DFT results

DFT-HSE06 predicts that In₂O₃ (Cmcm) has a calculated smallest direct gap of 2.052 eV. Measurements on In2O3 (Ia-3) find a band gap of 2.6 eV.
PET-OMat-S (machine-learned potential) gives Zr8V (I4/mmm) (-1.5% biaxial strain in the (001) plane) a volume of 22 Å³/atom.
PBEsol+DMFT gives FeCo₅Li₂ (I4/mmm) (-0.8% uniaxial strain along [100]) a largest lasting moment of a d shell in the paramagnet of 2.002 μB and a largest instantaneous moment of a d shell of 2.442 μB.
HSE06+D3 predicts that C₂H₆Hg₂O₆Se₂ (C2/c) (at 6 GPa) has a calculated smallest direct gap of 3.200 eV.
DFT-HSE06 predicts that Cs2MoBr5I (I4mm) (-2.25% biaxial strain in the (001) plane, other dimensions held) has a net moment of 0.2 μB/atom.
OFR2 predicts that TiCo₃Al₅ (Imm2) has a density of states within about 0.2 eV of the Fermi level of 0.564 states/eV per atom.
DFT-r2SCAN predicts that YBa₂Ag₃O₆ (P4/mmm) has a lattice constant a of 4.064 Å, a lattice constant c of 12.38 Å, a density of 6.360 g/cm³, a mean distance to the nearest neighbour of 2.220 Å, a shortest distance from Ag to its first shell of neighbours of 2.023 Å and a longest distance from Ag to its first shell of neighbours of 2.044 Å.
DFT-r2SCAN predicts that CrWPt₆ (P-6m2) (remark: doubtful: two programs disagree under PBEsol) has an energy of formation of -0.3 eV/atom.
TASK gives Ba₂CdO₃ (I4/mmm) a mean electron mass of 0.50 m_e.
optPBE-vdW gives Co₂PtPd₈ (C2/m) (on the lattice of Co2PtNi8) a net moment of 0.5 μB/atom.
DFT-HSE06 gives Ca2IrNi3P4 (P-4m2) (at 16 GPa) a volume of 13 Å³/atom.
PET-OMAD-S (machine-learned potential) gives In₂B₂PSb₃ (R3m) an energy of formation of 0.3 eV/atom.